crystal	system	theory	remark	result
p(2×2)-O/Ir(111) (0.25 ML, fcc hollow)	Si atom (bonded to 3 H and N; one of 3 alike) of intact adsorbed trisilylamine, adsorbate coverage of 0.98 per nm²	RPBE ΔSCF on r2SCAN+rVV10 geometries	not checked against measurements; at best metastable, as a reacted form is lower	ΔBE(Si 2p3/2) vs. Si bonded to 3 H and N in SiH3(NSi2H6)(g) (adsorbate-free surface work function added) -1.01 eV
amorphous SiO2 surface with OH at an areal density of 4.1 nm⁻²	Si atom (in Cl5Si2; bonded to 2 Cl and Si, and to O of the surface) of the adsorbed product of the step O-H* + Si2Cl6 → O-Si(SiCl3)Cl2* + HCl (SiCl3 = trichlorosilyl), adsorbate coverage of 0.69 per nm²	PBEsol ΔSCF on r2SCAN+rVV10 geometries	not checked against measurements; one small patch, and a learned potential made the glass; the surface is metastable, as it has a lower form; the product may have lower forms	Si 2p3/2 core-level shift with respect to Si bound to 3 Cl and another Si in gaseous Si2Cl6 -0.66 eV
Ru(0001) with a quarter monolayer of atomic oxygen adsorbed at hcp hollows in a (2×2) arrangement	Si atom (in Cl4Si2; bonded to 2 Cl and Si, and to O of the surface) of reacted Si2Cl6 (split into Cl4Si2 (on O and Ru) and 2 × Cl (on Ru)), adsorbate coverage of 0.99 per nm²	RPBE ΔSCF on r2SCAN+rVV10 geometries	not checked against measurements; other products may be lower	EB(Si 2p3/2) + Φ(adsorbate-free surface) − EB(Si 2p3/2, Si bonded to 3 Cl and Si in Si2Cl6 gas) -2.62 eV
pristine (0001) facet of α-phase Al2O3	Si atom (in C3H9Si; bonded to 3 C, and to O of the surface) of the adsorbed product of the step SiMe3Cl → SiMe3* + Cl*, adsorbate coverage of 0.73 per nm²	HSE06 ΔSCF on r2SCAN+rVV10 geometries	not checked against measurements; the product may have lower forms	Si 2p3/2 core-electron binding energy shift (ΔCEBE) from the Si site with 3 C and one Cl as bonded neighbours in an isolated SiMe3Cl molecule -1.03 eV
bare Mo(110) slab	Si atom (bonded to N and 3 C; one of 2 alike) of intact adsorbed SiMe3(NHSiMe3), adsorbate coverage of 0.89 per nm²	r2SCAN ΔSCF on r2SCAN+rVV10 geometries	not checked against measurements; the hole is probably overscreened in this small cell	core-level Si 2p3/2 binding-energy shift (relative to Si bonded to N and 3 C in gaseous SiMe3(NHSiMe3), after adding the adsorbate-free surface's work function) 0.01 eV; final-state (screening) part of the Si 2p3/2 shift (relative to Si bonded to N and 3 C in gaseous SiMe3(NHSiMe3), after adding the adsorbate-free surface's work function) -1.86 eV
pristine RuAl (110) facet	Si atom (in H4NSi3; bonded to H and N, and to 2 Ru and Al of the surface) of reacted trisilylamine (split into H4NSi3 (on Al and Ru) and 5 × H (on Ru)), adsorbate coverage of 1.00 per nm²	r2SCAN ΔSCF on r2SCAN+rVV10 geometries	not checked against measurements; other products may be lower	ΔBE(Si 2p3/2) vs. Si bonded to 3 H and N in SiH3(NSi2H6)(g) (adsorbate-free surface work function added) -3.11 eV; initial-state part of the Si 2p3/2 shift (relative to Si bonded to 3 H and N in gaseous SiH3(NSi2H6), after adding the adsorbate-free surface's work function) 0.21 eV; final-state (screening) part of the Si 2p3/2 shift (relative to Si bonded to 3 H and N in gaseous SiH3(NSi2H6), after adding the adsorbate-free surface's work function) -3.32 eV
bare, unpassivated (-111) surface of the monoclinic polymorph of HfO2	Si atom (in C4H12NSi; bonded to N and 2 C, and to O of the surface) of reacted SiMe2(NMe2)2 (split into C4H12NSi (on Hf and O) and C2H6N (on Hf)), adsorbate coverage of 0.76 per nm²	PBEsol ΔSCF on r2SCAN+rVV10 geometries	not checked against measurements; other products may be lower	XPS chemical shift of Si 2p3/2 relative to silicon bonded to 2 N and 2 C in gaseous BDMADMS 0.79 eV
amorphous InGaZnO4 with 6.9 OH per nm²	Si atom (bonded to 2 H and 2 I, and to O of the surface) of intact adsorbed SiH2I2, coverage 0.86 per nm²	PBEsol ΔSCF on r2SCAN+rVV10 geometries	not checked against measurements; one small patch, and a learned potential made the glass; the surface is metastable, as it has a lower form; at best metastable, as a reacted form is lower	Si 2p3/2 binding energy minus that of Si coordinated by 2 H and 2 I in gas-phase SiH2I2 -1.13 eV
bare Rh(111)	Si atom (in SiH; bonded to H, and to 3 Rh of the surface) of reacted SiH4 (split into SiH (on Rh) and 3 × H (on Rh)), coverage 1.01 per nm²	PBEsol ΔSCF on r2SCAN+rVV10 geometries	not checked against measurements; other products may be lower	Si 2p3/2 CLS relative to Si coordinated to 4 H in an isolated SiH4 molecule, with the pre-adsorption surface work function added -2.54 eV
(0001)-oriented β-Si3N4 with surface concentrations of 6.0 × 10¹⁴ NH2/cm² and 6.0 × 10¹⁴ NH/cm²	Si atom (in SiH2; bonded to 2 H, and to N of the surface) of the adsorbed product of the step N-SiH3* + H → N-SiH2* + H2 (earlier: SiH3(NiPr2) binds at N-H and loses NiPr2 as HNiPr2), adsorbate coverage of 0.67 per nm²	HSE06 ΔSCF on r2SCAN+rVV10 geometries	not checked against measurements; the product may have lower forms; less sure, as electrons probably drifted into a level that the hole pulls down	Si 2p3/2 core-level shift with respect to gaseous SiH3(NiPr2) (its Si bound to 3 H and N) -1.56 eV
bare W(110) slab	Si atom (in ClSi; bonded to Cl, and to 3 W of the surface) of the adsorbed product of the step SiH2Cl2 → SiH2Cl* + Cl*, adsorbate coverage of 0.88 per nm²	RPBE ΔSCF on r2SCAN+rVV10 geometries	not checked against measurements; the product may have lower forms	chemical shift of the silicon 2p3/2 binding energy relative to Si with 2 H and 2 Cl neighbours in SiH2Cl2 vapour, with the surface's pre-adsorption work function added -3.59 eV
Si(100)-(2×1) with the dangling bond of every dimer atom saturated by one H	Si atom (in SiH2; bonded to 2 H, and to 2 Si of the surface) of reacted SiH2 (inserted into a surface Si-Si bond), adsorbate coverage of 0.85 per nm²	r2SCAN ΔSCF on r2SCAN+rVV10 geometries	not checked against measurements; other products may be lower	ΔEB(Si 2p3/2) relative to Si bound to 2 H in SiH2(g) -3.84 eV; initial-state part of BE(Si 2p3/2) − BE(2p3/2 of Si bonded to 2 H in SiH2 gas) -0.53 eV; Si 2p3/2 final-state shift (screening part only) vs. Si bonded to 2 H in SiH2(g) -3.31 eV